Computed values

When NiPd5Al6 in Immm, #71 is calculated with r2SCAN, the volume is 13.8 Å³/atom.